First-principles data

amorphous In-Ga-Zn oxide (In:Ga:Zn = 1:1:2), Zn atom (neighbours O at 1.96, 2.00 and 2.01 Å; H at 1.60 Å; nearest metal Zn at 2.73 Å; 1.6 Å from the defect) at an O vacancy holding one H (charge -1; as H on metal; the missing O was bonded to 1 Ga and 2 Zn; nearest metals Zn at 1.6 Å, Ga at 1.7 Å, Zn at 2.1 Å, Zn at 3.2 Å and Ga at 3.3 Å) by r2SCAN (remark: such values missed their lab check; a learned potential made the glass; it may ionize in a larger cell; metals trap two of the electrons, and in HSE06 such forms are almost never as stable as charge +1) → ⁶⁷Zn quadrupolar coupling constant C_Q -19.3 MHz, quadrupolar asymmetry 0.66